Relaxed structures from a DFT study of Si on Hf's site near the interface of orthorhombic Hf0.5Zr0.5O2(100) on amorphous SiO2

They can include metastable forms and reference structures, such as a clean host or a free molecule. Learned potentials proposed many of the starting structures, and made any amorphous part.

A periodic cell (Hf24O174Si38Zr25), relaxed in r2SCAN:
261
Lattice="11.3069 0 0 0.0483 11.343 0 0 0 25.8547" pbc="T T T"
O 9.67 8.028 0.012
O 11.15 10.297 0.063
O 6.718 1.101 0.229
O 2.864 6.035 0.158
O 4.925 7.693 0.232
O 9.285 1.907 0.269
O 0.327 6.822 0.304
O 7.248 8.893 0.265
O 2.413 10.937 0.348
O 4.867 4.159 0.41
Zr 2.376 1.872 0.925
Zr 9.088 4.153 0.917
Hf 1.076 5.017 0.933
Hf 3.519 9.31 1.044
Zr 11.265 8.627 1.222
Zr 4.633 5.882 1.307
Zr 6.798 10.713 1.314
Hf 10.435 0.649 1.443
Hf 5.884 2.811 1.37
Hf 8.216 7.434 1.398
O 4.208 1.617 1.747
O 10.905 3.713 1.799
O 6.589 6.246 1.836
O 8.745 10.816 1.801
O 1.844 8.45 1.871
O 2.015 3.432 2.433
O 7.667 3.353 2.359
O 5.277 10.105 2.424
O 0.906 1.11 2.451
O 3.174 5.6 2.65
O 8.909 5.645 2.561
O 9.867 7.985 2.583
O 4.147 7.937 2.673
O 10.975 10.273 2.706
O 6.392 1.098 2.873
O 0.688 6.17 2.91
O 5.278 4.077 3.012
O 7.452 8.74 2.969
O 2.945 10.706 2.973
O 9.759 1.683 3.112
Zr 4.466 0.502 3.564
Zr 0.231 2.906 3.608
Zr 7.084 5.169 3.643
Zr 2.416 7.34 3.623
Zr 9.199 9.765 3.771
Hf 7.948 1.904 4.037
Hf 3.423 4.07 3.982
Hf 10.301 6.343 4.027
Hf 5.643 8.65 4.01
Hf 1.201 10.903 3.979
O 3.423 1.979 4.429
O 10.373 4.306 4.514
O 5.796 6.552 4.483
O 1.229 8.82 4.481
O 8 11.202 4.605
O 7.517 3.672 4.914
O 0.486 1.313 5.023
O 2.843 5.795 5.129
O 9.581 8.152 5.074
O 5.095 10.49 5.069
O 1.663 3.584 5.207
O 8.487 5.923 5.209
O 3.953 8.143 5.271
O 10.698 10.421 5.277
O 0.245 6.556 5.696
O 6.944 8.853 5.689
O 2.451 11.081 5.691
O 6.18 1.726 5.753
O 9.189 2.03 5.777
O 4.683 4.032 5.752
Zr 2.208 1.812 6.248
Zr 9.058 4.095 6.309
Zr 4.599 6.38 6.3
Zr 0.087 8.659 6.275
Zr 6.824 11.067 6.4
Hf 10.334 0.641 6.645
Hf 8.127 7.479 6.588
Hf 3.651 9.716 6.63
Si 5.252 2.793 6.685
Hf 1.368 5.13 6.655
O 6.446 6.19 7.091
O 1.949 8.561 7.13
O 4.092 1.688 7.152
O 10.962 3.968 7.159
O 8.68 10.811 7.194
O 0.827 1.105 7.591
O 9.924 7.961 7.646
O 3.203 5.6 7.699
O 5.407 10.202 7.685
O 8.794 5.742 7.822
O 4.302 7.952 7.841
O 11.054 10.208 7.837
O 2.005 3.362 7.907
O 7.876 3.419 7.898
O 6.585 0.98 8.163
O 5.306 3.636 8.18
O 0.784 6.251 8.336
O 7.538 8.549 8.352
O 3.083 10.809 8.386
O 9.815 1.656 8.485
Zr 7.03 5.135 8.848
Zr 0.173 2.873 8.948
Zr 2.529 7.416 8.88
Zr 9.246 9.741 8.914
Zr 4.788 0.585 9.052
Hf 10.232 6.427 9.176
Hf 1.234 10.816 9.153
Hf 3.424 3.993 9.341
Hf 5.731 8.657 9.297
Hf 7.942 1.931 9.373
O 5.711 6.534 9.642
O 1.241 8.751 9.654
O 10.339 4.356 9.823
O 3.552 1.949 9.987
O 0.684 1.209 10.105
O 8.367 11.248 10.076
O 2.746 5.796 10.242
O 9.628 8.15 10.244
O 5.16 10.41 10.316
O 8.435 5.958 10.378
O 10.767 10.37 10.381
O 7.283 3.696 10.465
O 3.916 8.162 10.523
O 1.655 3.541 10.593
O 6.206 1.418 10.707
O 4.705 4.253 10.957
O 0.033 6.55 11.01
O 7.041 8.923 10.95
O 2.304 10.825 11.13
O 9.186 2.213 11.174
Zr 4.495 6.364 11.412
Zr 2.203 1.532 11.527
Zr 9.058 4.274 11.504
Zr 0.174 8.663 11.464
Hf 9.984 0.396 11.675
Zr 6.787 10.933 11.745
Hf 1.256 5.262 11.841
Hf 8.272 7.54 11.831
Hf 5.939 3.024 12.134
O 6.416 6.36 12.145
O 1.875 8.223 12.293
Hf 3.41 9.489 12.306
O 10.897 3.994 12.504
O 0.288 1.476 12.605
O 8.491 11.118 12.679
O 3.037 5.801 12.816
O 9.913 8.183 12.89
O 3.515 1.003 12.977
O 8.804 5.804 13.002
O 10.999 10.331 12.953
O 5.199 10.384 13.138
O 6.121 1.272 13.208
O 4.646 7.745 13.152
O 1.911 3.279 13.256
O 7.479 3.801 13.261
Si 0.297 2.866 13.406
O 7.315 8.29 13.517
O 4.545 3.459 13.552
Si 6.132 7.238 13.554
Si 4.817 0.503 13.821
O 0.823 5.874 13.755
Si 10.353 9.284 14.026
Si 7.834 5.154 14.16
O 2.728 9.875 14.158
Si 2.302 6.14 14.304
Si 3.177 3.525 14.371
O 6.507 6.031 14.613
O 0.328 8.721 14.822
O 11.056 2.692 14.867
O 9.221 9.6 15.137
O 2.902 4.901 15.165
O 2.567 7.457 15.177
Si 1.9 8.942 15.169
O 4.754 0.666 15.447
O 2.871 2.365 15.463
O 8.71 4.986 15.503
O 0.371 0.294 15.967
Si 11.074 1.769 16.194
Si 4.093 1.843 16.38
O 5.059 3.156 16.548
O 9.534 7.354 16.464
O 9.52 1.579 16.598
Si 9.234 8.945 16.636
Si 9.422 5.768 16.743
O 1.815 9.563 16.686
O 10.818 5.01 17.066
Si 0.572 10.498 17.139
O 0.558 2.629 17.313
O 7.501 3.072 17.333
O 7.811 9.152 17.437
O 10.478 9.683 17.393
Si 6.04 3.574 17.768
O 3.638 1.425 17.883
Si 8.706 2.163 17.863
Si 11.097 3.803 18.127
O 8.64 5.564 18.127
O 6.098 5.148 18.174
O 0.875 11.338 18.493
O 8.079 0.933 18.687
O 9.747 3.084 18.71
Si 7.094 8.914 18.903
Si 7.343 5.805 19.024
O 5.558 2.727 19.059
O 5.479 9.063 19.183
O 0.677 4.322 19.347
O 7.323 7.379 19.306
Si 4.228 1.854 19.35
O 1.269 6.908 19.679
O 7.804 9.952 19.92
Si 8.45 0.062 19.992
Si 0.323 10.959 19.966
O 4.648 0.52 20.133
O 0.567 9.383 20.067
O 10.075 11.254 20.094
O 3.287 2.68 20.399
O 7.482 5.062 20.446
Si 1.163 5.445 20.369
O 3.097 8.722 20.4
Si 1.559 8.24 20.562
Si 4.703 8.795 20.606
O 2.638 5.126 20.917
O 0.996 0.457 21.123
O 5.087 4.373 21.211
O 7.975 0.88 21.279
Si 3.57 3.93 21.428
O 5.212 7.449 21.356
Si 4.658 0.16 21.716
Si 6.588 4.62 21.715
O 0.181 5.536 21.661
O 5.069 9.94 21.7
O 1.088 7.951 22.091
O 7.22 3.256 22.285
O 3.24 0.393 22.398
Si 7.214 1.657 22.437
O 5.711 1.079 22.525
Si 1.67 0.662 22.562
Si 0.453 6.64 22.825
O 6.504 5.776 22.853
Si 5.472 7.03 22.904
O 3.364 3.701 23.024
O 1.385 2.152 23.133
O 4.088 6.69 23.652
O 10.399 6.821 23.673
O 1.165 10.943 23.668
O 8.028 1.36 23.81
O 6.171 8.234 23.762
O 1.608 6.215 23.857
Si 2.49 2.878 24.117
Si 2.819 6.96 24.656
O 3.287 1.76 24.95
O 2.649 8.493 25.14
Si 7.895 1.92 25.294
Si 10.177 6.486 25.261
Si 5.867 8.718 25.259
Si 1.093 11.118 25.258
O 1.847 3.614 25.47
O 10.672 4.84 25.503
O 7.411 3.431 25.602
O 5.191 10.142 25.639
O 0.555 1.251 25.771
O 8.623 5.944 25.798

A periodic cell (Hf24O174Si38Zr25, charge -1, net moment 1 μB), relaxed in r2SCAN:
261
Lattice="11.3069 0 0 0.0483 11.343 0 0 0 25.8547" pbc="T T T"
O 9.685 7.997 0.007
O 11.186 10.271 0.025
O 6.72 1.075 0.097
O 2.869 6.016 0.162
O 4.921 7.664 0.235
O 9.302 1.87 0.261
O 0.343 6.786 0.314
O 7.252 8.836 0.262
O 4.888 4.147 0.387
O 2.441 10.932 0.379
Zr 9.107 4.121 0.928
Zr 2.419 1.835 0.97
Hf 1.091 4.984 0.957
Hf 3.555 9.337 1.123
Zr 11.301 8.611 1.193
Hf 5.914 2.787 1.319
Zr 4.643 5.86 1.304
Zr 6.838 10.721 1.254
Hf 10.46 0.616 1.438
Hf 8.235 7.401 1.408
O 8.801 10.722 1.723
O 4.259 1.607 1.776
O 10.916 3.682 1.803
O 6.595 6.206 1.837
O 1.866 8.438 1.889
O 7.669 3.332 2.347
O 0.942 1.086 2.444
O 2.019 3.411 2.449
O 5.357 10.085 2.425
O 8.911 5.607 2.57
O 9.927 7.924 2.561
O 6.52 1.026 2.662
O 3.197 5.573 2.654
O 4.163 7.912 2.678
O 11.045 10.241 2.682
O 0.703 6.117 2.927
O 5.281 4.011 3.018
O 7.501 8.633 2.997
O 3.035 10.702 3.003
O 9.779 1.631 3.093
Zr 4.681 0.541 3.645
Zr 0.228 2.862 3.62
Zr 7.079 5.114 3.646
Zr 2.425 7.311 3.638
Zr 9.276 9.699 3.73
Hf 7.912 1.826 4.026
Hf 3.421 4.045 3.994
Hf 10.306 6.297 4.028
Hf 5.665 8.58 3.987
Hf 1.29 10.88 3.958
O 3.444 1.958 4.425
O 10.363 4.263 4.52
O 5.785 6.493 4.484
O 1.264 8.799 4.493
O 8.118 11.096 4.534
O 7.462 3.596 4.924
O 0.506 1.28 5.011
O 5.037 10.322 5.042
O 2.78 5.78 5.125
O 9.586 8.105 5.067
O 6.14 1.256 5.184
O 1.664 3.548 5.233
O 8.469 5.872 5.22
O 3.933 8.068 5.277
O 10.735 10.381 5.264
O 0.223 6.541 5.707
O 6.939 8.815 5.689
O 2.473 11.084 5.713
O 9.158 1.997 5.772
O 4.594 4.155 5.816
Zr 2.251 1.793 6.255
Zr 9.012 4.059 6.311
Zr 4.572 6.358 6.308
Zr 0.086 8.646 6.27
Zr 6.817 10.997 6.282
Hf 10.342 0.615 6.606
Hf 8.129 7.459 6.59
Hf 3.657 9.681 6.611
Hf 1.343 5.12 6.66
Si 5.283 3.059 6.867
O 6.427 6.219 7.114
O 1.936 8.569 7.143
O 4.15 1.849 7.173
O 10.921 3.968 7.161
O 8.681 10.803 7.16
O 0.813 1.124 7.575
O 9.91 7.981 7.649
O 3.135 5.648 7.716
O 5.392 10.226 7.659
O 8.781 5.763 7.836
O 11.056 10.216 7.827
O 1.971 3.384 7.947
O 7.847 3.471 7.947
O 4.284 7.97 7.868
O 6.575 1.05 8.05
O 0.749 6.27 8.345
O 5.2 3.893 8.355
O 7.524 8.559 8.358
O 3.078 10.878 8.35
O 9.792 1.658 8.466
Zr 0.127 2.881 8.937
Zr 7.006 5.202 8.892
Zr 2.502 7.436 8.884
Zr 9.23 9.767 8.883
Zr 4.798 0.628 8.985
Hf 1.233 10.842 9.131
Hf 10.21 6.454 9.182
Hf 7.911 1.948 9.343
Hf 5.717 8.691 9.293
Hf 3.349 4.048 9.398
O 5.691 6.589 9.689
O 1.224 8.782 9.659
O 10.315 4.383 9.833
O 3.548 1.981 9.998
O 0.685 1.23 10.09
O 8.325 11.262 10.05
O 2.703 5.846 10.284
O 9.604 8.185 10.251
O 5.166 10.458 10.272
O 8.415 5.993 10.4
O 10.745 10.407 10.365
O 7.251 3.733 10.495
O 1.609 3.568 10.641
O 3.892 8.21 10.556
O 6.19 1.458 10.659
O 4.64 4.3 11.04
O 11.309 6.58 11.029
O 7.006 8.944 10.975
O 2.29 10.841 11.127
O 9.172 2.235 11.15
Zr 4.47 6.41 11.447
Zr 2.195 1.556 11.512
Zr 9.038 4.293 11.502
Zr 0.145 8.7 11.453
Hf 9.961 0.422 11.66
Zr 6.761 10.967 11.706
Hf 8.249 7.572 11.845
Hf 1.221 5.297 11.869
Hf 5.91 3.063 12.123
O 6.397 6.381 12.174
O 1.834 8.253 12.314
Hf 3.374 9.514 12.311
O 10.869 4.016 12.526
O 0.266 1.497 12.593
O 8.468 11.138 12.656
O 3.004 5.832 12.85
O 9.899 8.206 12.9
O 3.48 1.015 12.989
O 8.784 5.824 13.012
O 10.978 10.358 12.951
O 5.175 10.404 13.116
O 6.094 1.29 13.167
O 4.628 7.762 13.193
O 1.897 3.294 13.274
O 7.453 3.817 13.276
Si 0.285 2.881 13.4
O 7.305 8.303 13.549
O 4.536 3.46 13.594
Si 6.118 7.257 13.582
Si 4.8 0.522 13.801
O 0.79 5.888 13.794
Si 10.341 9.311 14.025
Si 7.816 5.17 14.165
O 2.719 9.888 14.184
Si 2.273 6.149 14.335
Si 3.159 3.534 14.39
O 6.496 6.046 14.64
O 0.309 8.757 14.839
O 11.06 2.701 14.868
O 9.209 9.626 15.143
O 2.875 4.906 15.192
O 2.537 7.466 15.21
Si 1.885 8.956 15.185
O 4.761 0.685 15.432
O 2.858 2.372 15.488
O 8.701 4.999 15.508
O 0.371 0.302 15.978
Si 11.08 1.781 16.19
Si 4.098 1.849 16.377
O 9.528 7.37 16.469
O 9.522 1.597 16.581
O 5.056 3.168 16.552
Si 9.223 8.961 16.633
Si 9.418 5.782 16.74
O 1.8 9.567 16.71
O 10.814 5.022 17.066
Si 0.559 10.508 17.151
O 0.556 2.639 17.316
O 7.501 3.082 17.327
O 7.796 9.161 17.432
O 10.459 9.701 17.404
Si 8.707 2.17 17.846
Si 6.042 3.589 17.762
O 3.669 1.417 17.888
Si 11.092 3.813 18.125
O 8.644 5.578 18.132
O 6.102 5.164 18.165
O 0.813 0.007 18.506
O 8.096 0.918 18.649
O 9.742 3.089 18.705
Si 7.083 8.923 18.899
Si 7.343 5.816 19.022
O 5.572 2.749 19.061
O 5.469 9.066 19.185
O 0.668 4.33 19.348
O 7.319 7.39 19.306
Si 4.256 1.857 19.354
O 1.287 6.905 19.69
O 7.798 9.961 19.913
Si 8.451 0.068 19.971
Si 0.322 10.96 19.98
O 4.713 0.537 20.14
O 0.566 9.382 20.063
O 10.072 11.251 20.114
O 3.301 2.669 20.401
O 7.475 5.075 20.444
Si 1.164 5.442 20.38
O 3.092 8.736 20.414
Si 1.556 8.242 20.573
Si 4.699 8.799 20.614
O 2.63 5.103 20.933
O 0.999 0.449 21.14
O 7.957 0.919 21.225
O 5.08 4.38 21.206
Si 3.572 3.915 21.443
O 5.203 7.449 21.357
Si 4.694 0.167 21.723
Si 6.579 4.631 21.713
O 0.181 5.537 21.666
O 5.081 9.942 21.701
O 1.071 7.955 22.094
O 7.212 3.268 22.277
O 3.266 0.418 22.369
Si 7.239 1.671 22.424
Si 1.696 0.663 22.569
O 5.749 1.063 22.555
Si 0.455 6.637 22.838
O 6.494 5.781 22.852
Si 5.459 7.034 22.91
O 3.387 3.676 23.039
O 1.406 2.147 23.147
O 4.077 6.697 23.655
O 10.399 6.794 23.681
O 1.229 10.93 23.672
O 8.12 1.386 23.752
O 6.161 8.234 23.762
O 1.618 6.225 23.859
Si 2.515 2.855 24.146
Si 2.818 6.971 24.684
O 3.314 1.729 24.964
O 2.643 8.498 25.175
Si 7.936 1.906 25.251
Si 10.192 6.454 25.273
Si 5.865 8.686 25.273
Si 1.136 11.106 25.265
O 1.88 3.589 25.496
O 10.694 4.808 25.506
O 7.45 3.414 25.574
O 5.199 10.117 25.647
O 0.588 1.234 25.775
O 8.642 5.907 25.807

A periodic cell (Hf24O174Si38Zr25, charge -1, net moment 1 μB), relaxed in r2SCAN:
261
Lattice="11.3069 0 0 0.0483 11.343 0 0 0 25.8547" pbc="T T T"
O 11.143 10.25 0.021
O 2.89 6 0.064
O 6.702 1.087 0.186
O 4.929 7.665 0.206
O 9.282 1.882 0.264
O 0.345 6.783 0.264
O 7.251 8.876 0.279
O 2.403 10.894 0.321
O 4.87 4.113 0.38
Zr 2.35 1.821 0.944
Zr 9.113 4.117 0.924
Hf 1.129 5.043 0.984
Hf 3.508 9.262 1.042
Zr 11.27 8.587 1.195
Zr 4.634 5.847 1.26
Zr 6.777 10.731 1.337
Hf 10.42 0.596 1.414
Hf 5.867 2.761 1.365
Hf 8.213 7.404 1.386
O 4.177 1.571 1.775
O 10.951 3.7 1.807
O 6.588 6.22 1.818
O 1.846 8.307 1.802
O 8.741 10.777 1.778
O 7.64 3.308 2.34
O 0.872 1.058 2.414
O 5.253 10.032 2.409
O 2.044 3.316 2.53
O 3.05 5.548 2.494
O 8.905 5.597 2.568
O 9.876 7.934 2.562
O 4.165 7.83 2.672
O 10.991 10.222 2.669
O 6.383 1.031 2.809
O 0.661 6.137 2.91
O 2.884 10.432 2.856
O 5.247 4.125 2.96
O 7.467 8.687 2.975
O 9.768 1.655 3.084
Zr 4.292 0.335 3.533
Zr 0.218 2.863 3.624
Zr 7.08 5.143 3.635
Zr 2.404 7.334 3.613
Zr 9.229 9.712 3.748
Hf 3.401 4.134 3.921
Hf 1.22 10.906 3.947
Hf 7.933 1.837 3.99
Hf 10.289 6.309 4.039
Hf 5.659 8.586 4.001
O 10.411 4.284 4.539
O 5.821 6.523 4.489
O 1.266 8.811 4.48
O 8.053 11.139 4.562
O 3.938 2.136 4.663
O 7.514 3.621 4.875
O 2.849 5.769 5.045
O 5.115 10.395 5.039
O 0.478 1.295 5.052
O 9.599 8.12 5.069
O 1.752 3.502 5.213
O 8.479 5.886 5.22
O 3.967 8.084 5.29
O 10.74 10.4 5.256
O 6.279 1.545 5.547
O 2.622 11.145 5.566
O 4.841 4.134 5.727
O 0.27 6.559 5.678
O 6.979 8.835 5.681
O 9.175 2.005 5.757
Si 5.03 2.522 5.892
Zr 2.193 1.765 6.3
Zr 9.005 4.056 6.337
Zr 4.627 6.326 6.327
Zr 0.094 8.656 6.274
Zr 6.873 10.959 6.368
Hf 10.329 0.636 6.632
Hf 1.328 5.104 6.645
Hf 8.151 7.465 6.615
Hf 3.686 9.689 6.609
O 4.196 1.848 7.133
O 6.453 6.304 7.127
O 1.946 8.633 7.135
O 10.944 3.948 7.155
O 8.723 10.775 7.154
O 0.821 1.101 7.586
O 3.108 5.662 7.619
O 9.932 7.975 7.654
O 5.397 10.213 7.654
O 8.794 5.743 7.824
O 11.071 10.216 7.838
O 1.991 3.369 7.94
O 7.823 3.436 7.917
O 4.289 7.964 7.875
O 6.646 0.947 8.118
O 0.75 6.259 8.318
O 3.085 10.934 8.291
O 7.543 8.612 8.355
O 9.807 1.667 8.464
O 5.229 4.137 8.529
Zr 6.93 5.16 8.889
Zr 2.511 7.415 8.873
Zr 9.263 9.761 8.92
Zr 4.834 0.65 8.986
Zr 0.159 2.895 8.974
Hf 1.267 10.818 9.146
Hf 10.203 6.432 9.184
Hf 3.463 4.028 9.345
Hf 5.733 8.693 9.318
Hf 7.931 1.963 9.362
O 5.75 6.654 9.739
O 1.251 8.768 9.659
O 10.321 4.377 9.827
O 3.574 1.986 9.97
O 0.704 1.215 10.078
O 8.378 11.269 10.077
O 2.753 5.829 10.24
O 9.615 8.175 10.252
O 5.175 10.474 10.267
O 8.443 5.988 10.425
O 10.78 10.392 10.382
O 7.27 3.73 10.521
O 3.893 8.217 10.563
O 6.206 1.466 10.675
O 1.592 3.547 10.652
O 0.042 6.572 11.007
O 7.028 8.967 10.987
O 9.206 2.24 11.147
O 4.615 4.292 11.138
O 2.326 10.848 11.108
Zr 2.209 1.576 11.5
Zr 9.041 4.303 11.522
Zr 4.485 6.406 11.454
Zr 0.158 8.68 11.461
Hf 9.971 0.42 11.663
Zr 6.773 10.983 11.724
Hf 1.249 5.278 11.853
Hf 8.25 7.565 11.851
Hf 5.914 3.075 12.155
O 6.407 6.372 12.2
O 1.842 8.267 12.328
Hf 3.389 9.515 12.312
O 10.881 4.022 12.52
O 0.292 1.499 12.582
O 8.475 11.165 12.676
O 3.004 5.85 12.847
O 9.904 8.205 12.897
O 3.49 1.039 12.981
O 8.797 5.832 13.037
O 10.981 10.36 12.956
O 5.176 10.416 13.12
O 6.101 1.294 13.188
O 4.638 7.767 13.199
O 1.908 3.304 13.284
O 7.467 3.824 13.294
Si 0.296 2.883 13.39
Si 6.125 7.259 13.598
O 7.309 8.308 13.555
O 4.559 3.458 13.659
Si 4.796 0.534 13.809
O 0.788 5.895 13.775
Si 10.341 9.313 14.025
Si 7.825 5.176 14.185
O 2.721 9.902 14.185
Si 2.263 6.165 14.329
Si 3.162 3.548 14.411
O 6.509 6.058 14.666
O 11.035 2.697 14.844
O 0.306 8.764 14.846
O 9.203 9.622 15.137
O 2.865 4.927 15.195
O 2.53 7.48 15.209
Si 1.883 8.973 15.186
O 4.741 0.689 15.442
O 2.849 2.391 15.51
O 8.704 4.989 15.529
O 0.35 0.303 15.95
Si 11.069 1.785 16.17
Si 4.087 1.854 16.392
O 9.515 7.37 16.479
O 9.518 1.605 16.59
O 5.064 3.156 16.58
Si 9.214 8.963 16.628
O 1.791 9.591 16.712
Si 9.421 5.782 16.753
O 10.827 5.039 17.073
Si 0.537 10.524 17.138
O 0.564 2.648 17.278
O 7.508 3.067 17.38
O 7.787 9.172 17.426
O 10.446 9.706 17.401
Si 6.044 3.571 17.796
O 3.644 1.429 17.903
Si 8.732 2.169 17.876
Si 11.12 3.816 18.11
O 8.65 5.564 18.145
O 6.101 5.148 18.19
O 0.751 0.06 18.48
O 8.152 0.914 18.694
O 9.78 3.093 18.714
Si 7.086 8.922 18.893
Si 7.348 5.81 19.03
O 5.562 2.73 19.093
O 5.474 9.074 19.182
O 0.727 4.319 19.318
O 7.322 7.387 19.288
Si 4.23 1.856 19.371
O 1.311 6.904 19.667
O 7.803 9.946 19.919
Si 8.469 0.043 20.011
O 0.651 9.407 19.996
Si 0.335 10.973 19.968
O 4.648 0.515 20.145
O 10.083 11.193 20.193
O 3.298 2.678 20.433
Si 1.184 5.441 20.356
O 7.483 5.076 20.456
O 3.125 8.693 20.458
Si 1.574 8.239 20.555
Si 4.731 8.797 20.621
O 2.64 5.118 20.948
O 1.028 0.477 21.108
O 5.09 4.381 21.244
O 7.956 0.881 21.267
O 5.289 7.458 21.344
Si 3.576 3.928 21.467
O 0.162 5.537 21.614
Si 4.667 0.161 21.73
Si 6.598 4.626 21.729
O 5.097 9.945 21.711
O 1.007 7.97 22.054
O 7.236 3.258 22.282
O 3.248 0.381 22.41
Si 7.219 1.66 22.438
O 5.711 1.094 22.534
Si 1.68 0.666 22.562
Si 0.424 6.633 22.791
O 6.532 5.778 22.869
Si 5.507 7.04 22.899
O 1.4 2.151 23.147
O 3.372 3.696 23.063
O 4.097 6.704 23.589
O 1.156 10.93 23.637
O 10.38 6.767 23.658
O 8.047 1.355 23.796
O 1.616 6.218 23.778
O 6.193 8.239 23.767
Si 2.498 2.864 24.156
Si 2.822 6.954 24.594
O 3.288 1.728 24.967
O 2.645 8.479 25.089
Si 1.087 11.08 25.233
Si 7.894 1.911 25.284
Si 10.182 6.429 25.252
Si 5.878 8.71 25.269
O 1.858 3.583 25.522
O 10.682 4.8 25.51
O 7.425 3.421 25.591
O 5.188 10.127 25.647
O 0.543 1.21 25.747
O 8.627 5.9 25.8
O 9.678 7.977 25.851
